First-principles data

wurtzite Al0.67Sc0.33N with Y on 8.33% of the cation sites ((0001) film at -1% biaxial strain, one quasi-random Al28Sc16Y4N48 cell, single domain) was studied in LDA (remark: the same calculation in r2SCAN+rVV10 missed its lab check), where its piezoelectric strain coefficient d$_{33}$,f of a clamped thin film, normal to the film plane equals 12.96 pm/V.

The reaction [C2H3O2]* + Ru(dmbd)(CO)3 → [C2H3O2]Ru(dmbd)(CO)2* + CO (Ru(dmbd)(CO)3 = tricarbonyl(2,3-dimethylbutadiene)ruthenium) at a full inhibitor layer of acetic acid (bound by AcOH + OH* → C2H3O2* + H2O; 0.7 per nm²) on methylated amorphous SiO$_2$ with 2.8 × 10¹⁴ Si-CH$_3$/cm² and 1.4 × 10¹⁴ OH/cm² (SiOCH model) (1.45 nm² supercell) was studied in r2SCAN+rVV10 (remark: not checked against measurements; one patch of a glass that a learned potential made; the slab may have a lower form), where its ΔE$_r$ for forming the adsorbed products from the non-interacting reactants equals 1.23 eV and its overall reaction energy, separated reactants to separated products equals 1.10 eV.

the gas-phase dissociative ionization e⁻ + InCl3(NHMe2) → InCl3 + HNMe2⁺ + 2 e⁻ was studied in PBE0-D3(BJ)//ωB97X-D3(BJ) (remark: not checked against measurements), where its 0 K thermochemical threshold energy equals 9.52 eV.

Diffusion of interstitial germanium in beta-N$_4$Si$_3$ (path: the lowest for long-range travel along one line, charge 0) was studied in PBEsol (remark: not checked against measurements), where its lowest eigenvalue of the saddle-point elastic dipole tensor relative to the orientation-averaged ground state (positive for lattice expansion) equals -2.1 eV, its middle eigenvalue of ΔP = P$_{saddle}$ − ⟨P$_{ground}$ state⟩, with ⟨ ⟩ the average over orientations (positive for lattice expansion) equals 0.1 eV and its ΔP$_{max}$, largest principal elastic dipole of the transition state after subtracting the orientation-averaged ground-state dipole (positive for dilatation of the crystal) equals 0.1 eV.

Within CCSD(T)//ωB97X-D3(BJ), the appearance of Cl⁺ from gaseous WF$_3$Cl$_3$ under electron impact (co-products: WF$_3$Cl$_2$ + 2 e⁻) (remark: not checked against measurements; some of this molecule's thresholds have a large triples correction) is found to have a 0 K thermochemical threshold energy of 15.49 eV.

the gas-phase ion-pair formation e⁻ + Mo(NtBu)(NH2) → Mo(NH2)⁻ + NtBu⁺ (rearranged) + e⁻ was studied in B2GP-PLYP-D3(BJ)//ωB97X-D3(BJ) (remark: not checked against measurements), where its 0 K thermochemical threshold energy equals 10.51 eV.

A Zn atom (bonded to 5 O at 1.96 to 2.44 Å) in non-crystalline In–Ga–Zn oxide with [In]:[Ga]:[Zn] = 1:1:4 (quenched sample no. 2, free of defects) was studied in r2SCAN (remark: such values missed their lab check; a learned potential made the glass), where its ⁶⁷Zn quadrupole coupling constant (C_Q) equals 25.2 MHz and its asymmetry η$_Q$ of the quadrupole coupling tensor equals 0.62.

the gas-phase reaction Hf(iPr)Cl3 → HfCl3 + iPr was studied in ωB97M-V//PBE0-D3(BJ) (remark: not checked against measurements), where its DH_298 (bond dissociation enthalpy) equals 286.7 kJ/mol, its ΔG$_{rxn}$ at 298 K and 1 bar equals 234 kJ/mol, its ΔG$_{rxn}$ at 500 K and 1 bar equals 197 kJ/mol and its ΔG$_{rxn}$ at 700 K and 1 bar equals 161 kJ/mol.